Calculated properties

LAK + Boltzmann transport with a constant mean free path run on α-Hf, r2SCAN structure (remark: the same calculation in r2SCAN missed its lab check) finished: ordinary weak-field Hall coefficient at 295 K (negative if electron-like) (field along a) = -2.31 ×10⁻¹⁰ m³/C, ordinary weak-field Hall coefficient at 295 K (negative if electron-like) (field along c) = -0.384 ×10⁻¹⁰ m³/C, ordinary weak-field Hall coefficient at 295 K (negative if electron-like) (averaged over directions) = -1.67 ×10⁻¹⁰ m³/C
LAK on r²SCAN geometries run on a-InGaZnO4 at a low density of 4.75 g/cm³, O atom (bonded to 1 In and 2 Ga at 1.86 to 2.13 Å), defect-free, quenched sample 3 (remark: such values missed their lab check; a learned potential made the glass) finished: quadrupole coupling C_Q of ¹⁷O = 5.47 MHz
transition-state theory on rev-vdW-DF2//r²SCAN+rVV10 run on a-SiO2 with a surface OH coverage of 4.1 per nm², reaction O-[C3H9Si]* + Hf(NEtMe)4 → O-Hf(NEtMe)3* + [C3H9Si]NEtMe (Hf(NEtMe)4 = tetrakis(ethylmethylamido)hafnium) at a full inhibitor layer of (dimethylamino)trimethylsilane (bound by SiMe3(NMe2) + H* → SiC3H9* + C2H7N; 2.8 per nm²), less one molecule per cell,, 1.45 nm² cell, gas at 10 Pa (remark: not checked against measurements; one patch of a glass that a learned potential made; other bonds change too; the slab has a lower form; with estimated vibrations) finished: log10 of the net rate per site in s⁻¹, ignoring competing reactions (150 °C) = -30.3, log10 of the net rate per site in s⁻¹, ignoring competing reactions (250 °C) = -26.0, log10 of the net rate per site in s⁻¹, ignoring competing reactions (350 °C) = -23.1
rev-vdW-DF2 run on Re_Mo with an adjacent S vacancy in freestanding single-layer 2H-MoS2 (remark: not checked against measurements) finished: binding energy (positive if they attract) (between neutral defects) = 0.81 eV
ωB97M-V//ωB97X-D3(BJ) run on gaseous InMe3(OMe2), name: (dimethyl ether)trimethylindium (remark: not checked against measurements; the ion is at best metastable; a dipole-bound anion wouldn't show in this basis) finished: adiabatic electron affinity (the anion is in loosely held pieces) = -0.13 eV
r²SCAN run on α-SnO, point defect H(i), charge +1, atom: Sn with 3 O at 2.12 to 2.19 Å, 4.1 Å from the defect finished: Bader charge of Sn (ground state) = 1.27 e, change in the Bader charge of Sn (from the perfect crystal) = -0.05 e
HSE06 on r²SCAN geometries run on amorphous indium gallium zinc oxide with an atomic ratio of In:Ga:Zn = 1:2:1, Ga atom (bonded to 5 O; 3.01 Å from the defect) at interstitial H (charge +1; as a hydroxyl; nearest metals In at 2.5 Å, Ga at 2.5 Å, In at 2.6 Å, Ga at 3.0 Å and Ga at 3.0 Å) (remark: such values missed their lab check; a learned potential made the glass; includes a lasting rearrangement of the glass) finished: quadrupole coupling C_Q of ⁷¹Ga = 9.7 MHz
r²SCAN run on In-Zn-O in the amorphous phase (In:Zn at. ratio 1:1), O atom (bonded to 2 In and 2 Zn at 1.95 to 2.48 Å), defect-free, quenched sample 3 (remark: such values missed their lab check; a learned potential made the glass) finished: quadrupole coupling C_Q of ¹⁷O = 5.70 MHz, field-gradient asymmetry η = 0.34
r²SCAN+rVV10 run on ZrCp(NMe2)3 adsorbed on fluorinated wurtzite ZnO(10-10), with 11.9 F per nm², coverage 0.50 per nm², intact (remark: the surface is metastable, as it has a lower form; a bond of the surface opens) finished: net Bader charge on the adsorbate = 0.41 e, vacuum level shift on adsorption = -1.41 eV
ωB97M(2)//PBE0-D3(BJ) run on gas-phase reaction AgCl(py) → AgCl + pyridine, py: pyridine (remark: not checked against measurements) finished: bond dissociation enthalpy at 298 K = 138.8 kJ/mol
scalar-relativistic LDA run on isolated N⁰–V⁰ atom pair, lowest electronic state found, head-on collision, by centre-of-mass energy (remark: not checked against measurements) finished: distance of closest approach (at 1000 eV) = 0.3462 Å, distance of closest approach (at 3000 eV) = 0.2138 Å
ωB97M-V//PBE0-D3(BJ) run on gaseous Co(tBu-dad)2, tBu-dad: 1,4-di-tert-butyl-1,4-diazabutadiene (remark: spin-contaminated) finished: energy of the broken-symmetry quartet relative to the doublet = 27.9 kJ/mol
rev-vdW-DF2 run on Ti in place of one W atom 2.2 Å below the W(110) surface finished: height of Ti above the clean surface's top atoms = -2.18 Å, displacement of Ti from the lattice site = 0.02 Å, distance from Ti to the nearest W = 2.70 Å, Bader charge of Ti = 1.09 e, largest displacement of a host atom = 0.03 Å
r²SCAN + a Boltzmann size-effect model run on SrNi3Ge2 [P6_3/mmc, #194], (10-10) top surface, current in that plane and perpendicular to [-12-10], single crystal with fully diffuse surfaces (remark: not checked against measurements; its bulk resistivity comes from a calculation that missed its lab check) finished: square-wire resistivity at 295 K (5 nm wide) = 627 μΩ cm, square-wire resistivity at 295 K (10 nm wide) = 406 μΩ cm, square-wire resistivity at 295 K (20 nm wide) = 294 μΩ cm
r²SCAN + T-matrix run on alpha-Al2O3, point defect Nb(Al), charge +2 (remark: not checked against measurements; the defect's scattering is probably a little low; a weak resonance can come from the cell's size) finished: resonant phonon-scattering frequency = 4.3 THz
rev-vdW-DF2 with HSE06 band edges run on ceria (CeO2) [Fm-3m, #225], point defect B(Ce), with the pure elements as reservoirs (remark: not checked against measurements) finished: formation energy with Fermi level in mid gap = 7.26 eV, most stable charge with Fermi level in mid gap = -1 e
rev-vdW-DF2 run on CH3CHCH* → CH2CHCH* + H* on Co/Si-terminated CoSi2(110) (remark: not checked against measurements) finished: reaction energy (each species adsorbed separately) = 0.06 eV
B3LYP-D4/C-PCM run on the first intermediate in the aqueous cleavage of the Si-N bond of Si(NHSiH3)2F-NHSiH3 (a cluster model of silicon nitride) by acid hydrolysis with H3O⁺, 3 further explicit waters, etchant at 1 mol/L, associative path; at this point: adduct finished: Si-N distance (bond to the leaving group) = 1.711 Å, Si-O distance (new bond) = 1.893 Å, angle between the new bond and the bond to the leaving group = 90 degrees
r²SCAN run on nickel substituted for silicon at the (011) twin boundary in C54-structured TiSi2, most stable site, one solute atom per 1.13 nm², with a the shortest axis and c the longest finished: shortest Ni-Si distance from the solute = 2.24 Å, shortest Ni-Ti distance from the solute = 2.53 Å, Bader charge of the Ni solute = -0.63 e, Voronoi volume of the Ni solute = 13.5 Å³
HSE06 at r²SCAN's lattice run on zircon-type HfSiO4, H(i)–V(Hf), charge -1, C1 symmetry, local vibrational mode: the 2nd highest of 3 found about its light atoms, mainly a stretch of Si-O, in a phonon gap (remark: its lab check passed, but had no case like this; further local modes may be missing) finished: harmonic wavenumber = 777 cm-1
r²SCAN+rVV10//rev-vdW-DF2 run on adsorbed CH3C(CH3)NH on ε-TaN(10-11) (N termination) (remark: the same calculation in rev-vdW-DF2 missed its lab check) finished: adsorption energy (negative if bound) = -3.31 eV, formation energy (against CH4(g), NH3(g) and H2(g)) = 0.21 eV
HSE run on P on Si's site with added H near the interface of HfO2/SiO2 on Si0.75Ge0.25(001) strained to Si, 3.1 Å into the Si0.75Ge0.25 from interface 1, the upper (001) face of Si0.75Ge0.25 against SiO2 (remark: one site in one model; its depth differs with its charge; this method missed its lab check) finished: isotropic P-31 hyperfine coupling of the atom with the most spin (charge state +1) = 441.9 MHz
scalar-relativistic r²SCAN run on isolated Ca⁰–V⁰ atom pair, lowest electronic state found, spin-unrestricted finished: net number of unpaired spins (0.5 Å apart) = 1, net number of unpaired spins (0.6 Å apart) = 1, net number of unpaired spins (0.7 Å apart) = 1, net number of unpaired spins (0.8 Å apart) = 1, net number of unpaired spins (0.9 Å apart) = 1, net number of unpaired spins (1 Å apart) = 3
PW6B95-D3(BJ)//ωB97X-D3(BJ) run on gas-phase abstraction reaction of H atoms with SiH(CH3)3 to give Si(CH3)3 and H2 (remark: the same calculation in ωB97M-V missed its lab check on activation energies; a lower saddle may exist) finished: activation enthalpy at 298 K (from separated reactants, doublet path) = 1.2 kJ/mol
r²SCAN run on amorphous In-Ga-Zn oxide (In:Ga:Zn = 2:1:1), In atom (with a share of the trapped electrons; neighbours O at 2.10, 2.17, 2.24 and 2.35 Å; nearest metal In at 2.91 Å; 3.29 Å from the defect) at interstitial H (charge -1; as a hydroxyl; nearest metals Zn at 2.4 Å, Ga at 2.9 Å, In at 2.9 Å, In at 2.9 Å and In at 3.0 Å) (remark: not checked against measurements; a learned potential made the glass; it may ionize in a larger cell; metals trap two of the electrons, and in HSE06 such forms are almost never as stable as charge +1; without the cell's charged background, about 0.2 eV higher per unit of positive charge; with the core hole its sign may differ) finished: initial-state In 1s binding-energy shift (relative to its element's mean in the defect-free film) = -0.01 eV, initial-state In 1s binding-energy shift (relative to the same atom without the defect) = 0.42 eV
TASK on r²SCAN geometries run on InSb [F-43m], antiphase boundary on (110), after sliding sideways from the ideal structure, under 3% compressive strain along the plane's normal, counting the work against that constant stress, repeated every 30 Å (remark: not checked against measurements) finished: calculated band gap narrowing = 0.219 eV, valence band edge relative to the perfect crystal's = 0.215 eV, conduction band edge relative to the perfect crystal's = -0.004 eV
r²SCAN-D4//ωB97X-D3(BJ) run on gaseous IrHCl3⁻, singlet, anion of: trichlorohydridoiridium finished: electronic energy of the triplet relative to the singlet = 0.15 eV
r²SCAN+rVV10//rev-vdW-DF2 run on Mo(110) with adsorbed BHCl (remark: the same calculation in rev-vdW-DF2 missed its lab check) finished: formation energy (against BH3(g), HCl(g) and H2(g)) = -3.17 eV
LAK + Boltzmann transport with a constant mean free path run on YCu4Al8 [I4/mmm], r2SCAN structure (remark: not checked against measurements) finished: transverse orbital magnetoresistance Δρ/ρ (averaged over three axes, with field times mean free path at 100 T nm) = 3.3 %, transverse orbital magnetoresistance Δρ/ρ (averaged over three axes, with field times mean free path at 1000 T nm) = 82 %, longitudinal orbital magnetoresistance Δρ/ρ (averaged over three axes, with field times mean free path at 100 T nm) = 1.5 %, longitudinal orbital magnetoresistance Δρ/ρ (averaged over three axes, with field times mean free path at 1000 T nm) = 22 %
r²SCAN on r²SCAN+rVV10 geometries run on adsorbate-free Ir (111) facet, surface Ir atom (bonded to 9 Ir, and to C of the adsorbate; 0.1 Å above the adsorbate-free surface's top heavy atom) beside intact adsorbed CF3COOH, coverage 0.98 per nm² finished: Bader charge of Ir (ground state) = 0.03 e, Bader charge of Ir (with the core hole, counting its charge) = -0.13 e
HSE run on 12.5 cat.% Mo-doped tetragonal HfO2 (P42/nmc) with compensating vacancies on 6.25% of cation sites, stress-free, one quasi-random Hf26Mo4O64 cell (remark: not checked against measurements; the tetragonal cell is distorted, and is tetragonal only on average) finished: calculated band gap (counting any defect levels) = 3.57 eV
transition-state theory on r²SCAN+rVV10 run on a-Si2N2O with NH2, OH and NH surface densities of 1.7, 3.4 and 3.4 nm⁻², HfCl4 adsorbed on a full inhibitor layer of (dimethylamino)trimethylsilane (bound by SiMe3(NMe2) + H* → SiC3H9* + C2H7N; 2.5 per nm²), 1.18 nm² cell (remark: not checked against measurements; one patch of a glass that a learned potential made; the slab has a lower form; with estimated vibrations) finished: log10 of the rate constant of molecular desorption in s⁻¹ (150 °C) = 12.6